The (110) face of half-Heusler MgCuSb [#216] (d_slab = 6.5 Å) was studied in DFT (r2SCAN), where its nearest-neighbor distance averaged over all atoms equals 2.603 Å, its geometric slab thickness excluding atomic radii equals 4.715 Å and its minimum nearest-neighbour distance equals 2.504 Å.

The (110) face of Sc4PdIn3 [#123] (d_slab = 9.3 Å) was studied in DFT (r2SCAN), where its nearest-neighbor distance averaged over all atoms equals 2.959 Å, its geometric slab thickness excluding atomic radii equals 7.091 Å and its minimum nearest-neighbour distance equals 2.623 Å.

The (110) surface of Ti4AuIn3 [P4/mmm] (4.2 Å film) was studied in DFT (r2SCAN), where its nearest-neighbor distance averaged over all atoms equals 2.825 Å, its geometric slab thickness excluding atomic radii equals 2.394 Å and its minimum nearest-neighbour distance equals 2.684 Å.

Within DFT (PBEsol), a (100)-oriented film of MgPt2In (approximately 8 Å in thickness, {110}-oriented in the parent tetragonal frame, tin in place of the outermost indium) is found to have a nearest-neighbor distance averaged over all atoms of 2.721 Å, a thickness between the outermost atoms of 6.789 Å and a substituent–host nearest-neighbor distance in the film of 2.695 Å.

The (11-20) face of ScO [#166] (d_slab = 9.8 Å) was studied in DFT (r2SCAN), where its nearest-neighbor distance averaged over all atoms equals 2.031 Å, its geometric slab thickness excluding atomic radii equals 8.327 Å and its minimum nearest-neighbour distance equals 2.000 Å.

Within DFT (r2SCAN), the (010) surface of TaNi4Ga [C2/m] (7.8 Å film) is found to have a nearest-neighbor distance averaged over all atoms of 2.477 Å, a geometric slab thickness excluding atomic radii of 6.366 Å and a minimum nearest-neighbour distance of 2.452 Å.

The (001) face of Pt6Cu5Sb [#71] (d_slab = 17.8 Å) was studied in DFT (r2SCAN), where its nearest-neighbor distance averaged over all atoms equals 2.616 Å, its geometric slab thickness excluding atomic radii equals 16.11 Å and its minimum nearest-neighbour distance equals 2.569 Å.

The (101) face of Ca2Mg3La [#123] (d_slab = 11.1 Å) was studied in DFT (r2SCAN), where its nearest-neighbor distance averaged over all atoms equals 3.384 Å, its geometric slab thickness excluding atomic radii equals 9.729 Å and its minimum nearest-neighbour distance equals 3.306 Å.

Within hybrid DFT (HSE06), the (11-20) surface of CsCaSbCl6 [P312] (10.5 Å film) is found to have a nearest-neighbor distance averaged over all atoms of 2.677 Å, a geometric slab thickness excluding atomic radii of 9.853 Å and a minimum nearest-neighbour distance of 2.449 Å.

The (110) face of Pd4Te [#114] (d_slab = 15.2 Å) was studied in DFT (r2SCAN), where its nearest-neighbor distance averaged over all atoms equals 2.619 Å, its geometric slab thickness excluding atomic radii equals 13.66 Å and its minimum nearest-neighbour distance equals 2.569 Å.

Within DFT (r2SCAN), the (11-20) surface of Sc5C [R-3m] (9.8 Å film) is found to have a nearest-neighbor distance averaged over all atoms of 2.638 Å, a geometric slab thickness excluding atomic radii of 8.182 Å and a minimum nearest-neighbour distance of 2.143 Å.

Within DFT (r2SCAN), the (110) face of half-Heusler ZrPdGe (d_slab = 4.3 Å) is found to have a nearest-neighbor distance averaged over all atoms of 2.568 Å, a geometric slab thickness excluding atomic radii of 2.486 Å and a minimum nearest-neighbour distance of 2.513 Å.